## Ir12Y2P7 (P-3)
DFT (r2SCAN) results
average atomic basin volume of yttrium from Bader analysis: 13.2 Å³
average atomic basin volume of iridium from Bader analysis: 16.7 Å³
average atomic basin volume of phosphorus from Bader analysis: 11.9 Å³

## Zn5Ta (Cmmm)
DFT (r2SCAN) results
average atomic basin volume of tantalum from Bader analysis: 16.3 Å³
average atomic basin volume of zinc from Bader analysis: 14.2 Å³

## Be2(PO4)(OH)·2H2O (P21/c)
r²SCAN+rVV10 results
average atomic basin volume of beryllium from Bader analysis: 1.4 Å³
average atomic basin volume of hydrogen from Bader analysis: 1.7 Å³
average atomic basin volume of phosphorus from Bader analysis: 2.7 Å³
average atomic basin volume of oxygen from Bader analysis: 16.7 Å³

## Li6NiCoC2O14P2 (Pm)
r²SCAN+U results
average atomic basin volume of lithium from Bader analysis: 3.4 Å³
average atomic basin volume of nickel from Bader analysis: 9.1 Å³
average atomic basin volume of cobalt from Bader analysis: 9.3 Å³
average atomic basin volume of carbon from Bader analysis: 3.4 Å³
average atomic basin volume of phosphorus from Bader analysis: 2.7 Å³
average atomic basin volume of oxygen from Bader analysis: 14.9 Å³

## HfFr2Se3 (Cmcm)
r²SCAN+rVV10 results
average atomic basin volume of francium from Bader analysis: 44.4 Å³
average atomic basin volume of hafnium from Bader analysis: 14.8 Å³
average atomic basin volume of selenium from Bader analysis: 41.0 Å³

## ZnRu2Sc3 (P-3m1)
DFT (r2SCAN) results
average atomic basin volume of scandium from Bader analysis: 10.6 Å³
average atomic basin volume of ruthenium from Bader analysis: 25.0 Å³
average atomic basin volume of zinc from Bader analysis: 19.3 Å³

## hexagonal tungsten bronze-type aluminium fluoride
DFT (r2SCAN) results
average atomic basin volume of aluminum from Bader analysis: 3.0 Å³
average atomic basin volume of fluorine from Bader analysis: 13.5 Å³

## Fr3TlAs2 (Ibam)
r²SCAN+rVV10 results
average atomic basin volume of francium from Bader analysis: 46.1 Å³
average atomic basin volume of thallium from Bader analysis: 26.8 Å³
average atomic basin volume of arsenic from Bader analysis: 43.2 Å³

## Ga4Pd2MgSr (R-3m)
DFT (r2SCAN) results
average atomic basin volume of strontium from Bader analysis: 21.3 Å³
average atomic basin volume of magnesium from Bader analysis: 5.6 Å³
average atomic basin volume of palladium from Bader analysis: 22.9 Å³
average atomic basin volume of gallium from Bader analysis: 21.3 Å³

## C6H4BrCu2N5 (Cc)
r²SCAN+rVV10 results
average atomic basin volume of copper from Bader analysis: 15.7 Å³
average atomic basin volume of carbon from Bader analysis: 9.5 Å³
average atomic basin volume of nitrogen from Bader analysis: 12.0 Å³
average atomic basin volume of hydrogen from Bader analysis: 5.6 Å³
average atomic basin volume of bromine from Bader analysis: 30.3 Å³

## U2NaCs3Te6 (C2/m)
r²SCAN+rVV10 results
average atomic basin volume of cesium from Bader analysis: 40.5 Å³
average atomic basin volume of sodium from Bader analysis: 10.6 Å³
average atomic basin volume of uranium from Bader analysis: 23.3 Å³
average atomic basin volume of tellurium from Bader analysis: 50.5 Å³

## NbLiCs2Se4 (Fddd)
r²SCAN+rVV10 results
average atomic basin volume of cesium from Bader analysis: 40.0 Å³
average atomic basin volume of lithium from Bader analysis: 3.7 Å³
average atomic basin volume of niobium from Bader analysis: 15.7 Å³
average atomic basin volume of selenium from Bader analysis: 44.2 Å³

## C4H4Li2O6 (C2)
r²SCAN+rVV10 results
average atomic basin volume of lithium from Bader analysis: 3.0 Å³
average atomic basin volume of hydrogen from Bader analysis: 3.7 Å³
average atomic basin volume of carbon from Bader analysis: 5.5 Å³
average atomic basin volume of oxygen from Bader analysis: 16.7 Å³

## CuRh4Fe (P4/mmm)
DFT (r2SCAN) results
average atomic basin volume of iron from Bader analysis: 10.2 Å³
average atomic basin volume of rhodium from Bader analysis: 14.6 Å³
average atomic basin volume of copper from Bader analysis: 10.7 Å³

## YZn2Al3 (C2/m)
DFT (r2SCAN) results
average atomic basin volume of yttrium from Bader analysis: 16.1 Å³
average atomic basin volume of zinc from Bader analysis: 20.5 Å³
average atomic basin volume of aluminum from Bader analysis: 16.6 Å³

## Nb3ZrC4 (Cmmm)
DFT (r2SCAN) results
average atomic basin volume of zirconium from Bader analysis: 10.8 Å³
average atomic basin volume of niobium from Bader analysis: 11.1 Å³
average atomic basin volume of carbon from Bader analysis: 12.3 Å³

## Ba5As9 (Fdd2)
r²SCAN+rVV10 results
average atomic basin volume of barium from Bader analysis: 28.3 Å³
average atomic basin volume of arsenic from Bader analysis: 31.3 Å³

## SnAl3Ca4 (Pmm2)
DFT (r2SCAN) results
average atomic basin volume of calcium from Bader analysis: 16.7 Å³
average atomic basin volume of aluminum from Bader analysis: 38.8 Å³
average atomic basin volume of tin from Bader analysis: 49.1 Å³

## Pt9Zr2Y (P4/mmm)
DFT (r2SCAN) results
average atomic basin volume of yttrium from Bader analysis: 12.2 Å³
average atomic basin volume of zirconium from Bader analysis: 11.4 Å³
average atomic basin volume of platinum from Bader analysis: 18.2 Å³

## AlMgAg2Te4 (I-4)
r²SCAN+rVV10 results
average atomic basin volume of silver from Bader analysis: 24.9 Å³
average atomic basin volume of magnesium from Bader analysis: 7.7 Å³
average atomic basin volume of aluminum from Bader analysis: 8.6 Å³
average atomic basin volume of tellurium from Bader analysis: 45.9 Å³

## BiTl2AsTe4 (P2/m)
r²SCAN+rVV10 results
average atomic basin volume of thallium from Bader analysis: 31.4 Å³
average atomic basin volume of bismuth from Bader analysis: 26.5 Å³
average atomic basin volume of arsenic from Bader analysis: 21.4 Å³
average atomic basin volume of tellurium from Bader analysis: 37.5 Å³

## Au2NbZrGe4 (P4mm)
DFT (r2SCAN) results
average atomic basin volume of zirconium from Bader analysis: 14.4 Å³
average atomic basin volume of niobium from Bader analysis: 15.3 Å³
average atomic basin volume of gold from Bader analysis: 18.6 Å³
average atomic basin volume of germanium from Bader analysis: 18.5 Å³

## Cu3SiS4 (I-42m)
DFT (r2SCAN) results
average atomic basin volume of copper from Bader analysis: 13.1 Å³
average atomic basin volume of silicon from Bader analysis: 6.2 Å³
average atomic basin volume of sulfur from Bader analysis: 23.4 Å³

## Al7Au (Fm-3m)
DFT (r2SCAN) results
average atomic basin volume of gold from Bader analysis: 27.6 Å³
average atomic basin volume of aluminum from Bader analysis: 14.2 Å³